{"formula": "MnHfF6", "sg": "Fm-3m", "case": "Mn_Hf⁰, supercell of 32 atoms", "xc": "r2SCAN+rVV10", "net magnetic moment of the simulation cell (spin only) [Bohr magnetons]": 23, "maximum atom-resolved spin moment [Bohr magnetons]": 4.444}
{"formula": "Y3CuO6", "sg": "P-1", "case": "(1 1 0) facet, 11.5 Å thick film", "xc": "PBEsol+U", "remark": "doubtful: it includes the strain energy of another functional's geometry", "γ_surf [J/m²]": 1.21}
{"formula": "CoCu6Al", "sg": "Pmmm", "case": "Fe_Co, 1 out of 4", "xc": "hybrid DFT (HSE06)", "density of states within about 0.4 eV of the Fermi energy [states/eV per atom]": 0.264, "spin polarisation in the vicinity of the Fermi level [%]": -0.86, "net magnetic moment of the simulation cell (spin only) [Bohr magnetons]": 1.357, "maximum atom-resolved spin moment [Bohr magnetons]": 3.498}
{"formula": "Ca2NiZn7", "sg": "C222", "case": "Ag_Zn (site 2 of 5), 1 out of 21", "xc": "hybrid DFT (HSE06)", "remark": "doubtful", "substitution energy E_sub [eV]": 0.16}